formula; space group; system; functional; remark; result
Ba2YHfO6; Fm-3m; substitutional Mo on the Hf site, site fraction 1/4; optB86b-vdW; -; "density of states within about 0.4 eV of the Fermi level 0.635 states/eV per atom; net spin moment of the cell 0.037 μB; largest spin moment on one atom 0.002 μB"
Sc3MnCu2Pb3; Amm2; -; N12; -; "density of states within about 0.4 eV of the Fermi level 0.663 states/eV per atom; spin polarisation near the Fermi level -37.81 %; largest spin moment on one atom 3.323 μB"
Ba6Ru2N6O; R-3; -; HSE06; doubtful; energy of formation -0.76 eV per atom
Ti4NiGaN2; P-6m2; substitutional Ge on the Ga site, site fraction 1/4; LDA; -; density of states within about 0.4 eV of the Fermi level 0.613 states/eV per atom
ZrAu2Al; Fm-3m; (110) surface plane, slab thickness = 9.3 Å; HSE06; -; work function 4.54 eV
ZrNb5Au2; P-4m2; -; optB88-vdW; -; density of states within about 0.4 eV of the Fermi level 1.082 states/eV per atom
triclinic CaGe2O5; -; substitutional Re on the Ca site, site fraction 1/4; r2SCAN+rVV10; -; "net spin moment of the cell 3.074 μB; largest spin moment on one atom 1.790 μB"
WMo2S5Te; P3m1; neutral W antisite on the Te site, 36-site supercell; PBEsol+SOC; -; "net spin moment of the cell 1.912 μB; largest spin moment on one atom 0.903 μB; largest orbital moment on one atom, in size 0.253 μB"
AlGeO3; P-31m; -; LAK; -; calculated band gap 4.51 eV
Mg2Hg2STe3; Pm; -; HLE16; -; mean electron mass 0.20 electron masses
ScAlN2; P4mm; substitutional Ca on the Sc site (site 1 of 3), site fraction 1/12; PET-MAD-S 1.6+D3(BJ) (machine-learned potential); -; substitution energy 4.08 eV
Zr4AuN3; P63/mmc; neutral Au vacancy, 48-site supercell, all Δμ = 0 relative to the elemental phases; WC; doubtful: it includes the strain energy of another functional's geometry; defect formation energy 2.19 eV
VNiGa; P-6m2; -; HSE06; doubtful: it includes the strain energy of another functional's geometry; energy of formation -0.21 eV per atom
In5PAs3Sb; C2; -; HSE06; -; "calculated widest gap near the Fermi level 0.315 eV; calculated gap between filled and empty levels 0.315 eV"
InGaAl2P2Sb2; Cm; -; r2SCAN; -; "density 4.373 g/cm³; mean distance to the nearest neighbour 2.506 Å; lattice constant a 15.46 Å; lattice constant b 4.160 Å; lattice constant c 7.235 Å; β of the conventional cell 117.4 °"
Ti2In5; P4/mbm; substitutional Nb on the Ti site, site fraction 1/8; r2SCAN+SOC; doubtful: it includes the strain energy of another functional's geometry; substitution energy 0.22 eV